Calculations on delta-ZrH2 (Fm-3m) with DFT-r2SCAN yield a theoretical electronic band gap of 0.00 eV.

With r2SCAN+rVV10, we obtain for CeBr2Cl6 (C2/c) a d_NN(Br–Cl) of 2.39 Å and a d_NN(Ce–Cl) of 2.49 Å.

Calculations on Rb2LiScBr6 (Fm-3m) with r2SCAN+rVV10 yield an energy separation ΔE to the next valence band of 0.00 eV.

Calculations on C₁₅H₁₀O₂ (P1̄, no. 2) with r2SCAN+rVV10 shifted to the HSE06 gap yield a direct absorption edge (α = 1 μm⁻¹) of 3.45 eV, a theoretical E_onset − E_g of 0.04 eV, a direct absorption edge (α = 10 μm⁻¹) of 3.45 eV, an α at 589 nm (direct transitions only) of 0.00 per μm and a maximum theoretical PV efficiency for a 0.5-micrometer-thick absorber (direct absorption only) of 1.5 %.

With DFT-r2SCAN, we obtain for Y2Ni2Ag (Cmmm) a Ni–Ni nearest-neighbor distance of 2.37 Å, a d_NN(Ni–Ag) of 2.76 Å and a d_NN(Y–Ni) of 2.81 Å.

Calculations on YZrBi (P4/nmm, no. 129) with r2SCAN+rVV10 yield a d ln M/d ln V of 2.61 and an incompressibility K of 81.4 GPa.

Calculations on EuMn2O3 (P-3m1) with r2SCAN+U yield an enthalpy of formation of -2.27 eV/atom.

Calculations on Rb₄BiPu₃O₁₂ (I4/mmm, no. 139) with DFT-r2SCAN yield an in-plane (ab) hole effective mass of 9.8 mₑ and a c-axis hole mass m_h,c of 1.8 mₑ.